Computed values

At the rev-vdW-DF2 level, rock-salt ScSb [Fm-3m] shows a net spin moment of 0.00 μB per atom.
At the r2SCAN+rVV10 level, ordered Na0.75Li0.25S [P-6m2] shows a net spin moment of 0.00 μB per atom.
At the r2SCAN level, Nb5Si3 [I4/mcm] shows a net spin moment of 0.00 μB per atom.
At the r2SCAN+U+rVV10 level, ScVO3 [Pnma] shows a net spin moment of 0.00 μB per atom.